Calculated properties

Crystal; Symmetry; Case; Theory; Remark; Result
Ni3AgSn3; Cm; (010) surface plane, 4.1 Å film; WC; doubtful: it includes the strain energy of another functional's geometry; surface energy γ 1.32 J/m2
LiMgBN2; I-4m2; -; SevenNet-0 (machine-learned potential); -; heat of formation -0.99 eV/atom